Simulation summary

r2SCAN meta-GGA gives R3m-structured InGaZnO4 with 7.7×10²⁰ Ce atoms per cubic centimeter in place of 6.25% of its Ga atoms (non-SOC calculation, crystal with distinct Ga and Zn layers, ordered array of charge-neutral dopants, undoped lattice constants from r2SCAN) (remark: not checked against measurements; its carriers are neither clearly free nor bound) a mean energy of the third-lowest majority-spin Ce f level in the conduction band (above the valence band edge) of 4.24 eV, a bottom of the third-lowest majority-spin Ce f level in the conduction band (above the valence band edge) of 4.24 eV, a top of the third-lowest majority-spin Ce f level in the conduction band (above the valence band edge) of 4.25 eV, a filling of the third-lowest majority-spin Ce f level in the conduction band of 0.0 % and a share on Ce of the third-lowest majority-spin Ce f level in the conduction band of 97 %. LAK on r²SCAN geometries predicts that α-phase Ga2O3 (R-3c) where Ce occupies 1.56% of the Ga sites, dopant density 6.5 × 10²⁰ cm⁻³ (periodic dopants in charge state q = 0, undoped lattice parameters from r2SCAN, w/o SOC) (remark: not checked against measurements; dopant states pin the Fermi level, so the carrier count is an estimate) has a mean energy of the third-lowest majority-spin Ce f level in the conduction band (above the valence band edge) of 6.34 eV, a bottom of the third-lowest majority-spin Ce f level in the conduction band (above the valence band edge) of 6.29 eV, a top of the third-lowest majority-spin Ce f level in the conduction band (above the valence band edge) of 6.40 eV, a filling of the third-lowest majority-spin Ce f level in the conduction band of 0.0 % and a share on Ce of the third-lowest majority-spin Ce f level in the conduction band of 88 %.